LAK gives a nanosheet of ordered SnSe0.5Te0.5 (+1% biaxial strain in its plane) (remark: doubtful: it relaxed to a cell whose proportions differ from the given one's by over 8%) a calculated E_gap of 1.7 eV. GGA-PBEsol gives Fe3Al2Sn (space group P-3m1) an elastic stiffness c44 of 93.84 GPa, an isotropic Poisson ratio (VRH) of 0.269, a vL (polycrystal) of 6.565 km/s, a vt (polycrystal) of 3.693 km/s and a Debye temperature (elastic) of 527.0 K. PBEsol+D3(BJ) predicts that CsRbH2 (space group P4/mmm) has a lowest optical-branch frequency at the BZ center (negative for an imaginary mode) of 33.40 cm^-1. MACE-MPA-0 (machine-learned potential) gives InGa6N5As2 (space group R3m) an elastic stiffness c11 of 142.2 GPa, an elastic stiffness c12 of 52.52 GPa, an elastic stiffness c13 of 20.87 GPa, an elastic stiffness c33 of 80.23 GPa and an elastic stiffness c44 of -0.45 GPa. GLLB-SC gives Bi4STe5 (space group Cm) an effective mass of electrons of 0.18 mₑ. r2SCAN+rVV10 predicts that HfSn4S4Se6 (space group P3m1) (+2% biaxial strain in the (0001) plane) has a calculated Eg^dir of 1.294 eV. TPSSh predicts that ordered MgSn0.75Ge0.25N2 (space group P1) has a calculated Eg^dir of 2.167 eV. GGA-PBEsol gives Pd5P (space group C2/m) (on the lattice of Pd5As) an avg. NN distance rNN of 2.414 Å and a ⟨dNN⟩ (P site, 8-fold coordination) of 2.467 Å. PBEsol+U gives GdPt3Ge (space group P4mm) (on the lattice of ScPt3Ge) a net magnetization of 1.4 μB/atom. mBEEF gives LaCoZn3 (space group Pm-3m) (at 15 GPa) (remark: doubtful) a mean atomic volume of 17 Å^3/atom. PET-OMat-S (machine-learned potential) gives Co2Cu2Al3 (space group I4mm) a mean atomic volume of 12 Å^3/atom. GGA-PBEsol predicts that TiTaNiAl5 (space group P4/mmm) has a density of states within about 0.2 eV of the Fermi energy of 0.737 states/eV per atom, a spin polarisation in the vicinity of the Fermi level of 24.43 %, a modulus of rigidity (Hill average) of 76.68 GPa, a polycrystalline Young's modulus (Hill) of 192.8 GPa, an elastic stiffness c11 of 201.7 GPa and an elastic stiffness c12 of 129.7 GPa. r²SCAN gives magnetite (Fe3O4) (+1% uniaxial strain along [110]) a volumetric mass density of 5.261 g/cm³, an avg. NN distance rNN of 1.926 Å, a minimum distance from Fe to its nearest neighbors of 1.875 Å, a maximum first-shell Fe–neighbour separation r_max of 2.076 Å and a mean transverse strain ε_trans of -0.301 %. Experiment gives unstrained Fe3O4 (inverse spinel, Fd-3m) a density of 5.2 g/cm³. r²SCAN predicts that PbLa3Te4 (space group Cmmm) has a mean atomic volume of 35 Å^3/atom. LDA gives Li7Cu (space group Pmmm) a density of states within about 0.2 eV of the Fermi energy of 0.428 states/eV per atom. RS-DDH predicts that LaYO3 (space group P-6m2) (+1.6% biaxial strain in the (0001) plane) has a calculated Eg^dir of 4.416 eV. LDA gives Pd2S3 (space group R-3) a density of states within about 0.2 eV of the Fermi energy of 0.409 states/eV per atom. GGA-PBEsol predicts that Pd2AuSn (space group Pmmm) (on the lattice of Pd2CuSn) has a calculated E_gap of 0.0 eV. OFR2 gives Ni2CrTaO6 (space group R3) a maximum atom-resolved spin moment of 2.726 μ_B. HSE06 predicts that Na3LaCl6 (space group R3) (remark: doubtful) has a harmonic mean of the directional hole effective masses of 4.761 mₑ. HSE06+D3(BJ) gives C3H12AlN (space group R3m) a mean atomic volume of 9 Å^3/atom. AM05 gives Ba3FeSn2O9 (space group P-3m1) a density of states within about 0.4 eV of the Fermi energy of 0.144 states/eV per atom, a spin polarisation in the vicinity of the Fermi level of 26.35 % and a maximum atom-resolved spin moment of 3.170 μ_B. OFR2 predicts that BaScAl2O6 (space group R-3) has a formation energy from the elements of -2.9 eV/atom. r²SCAN gives HfNiAgAl (space group F-43m) a calculated E_gap of 0.0 eV.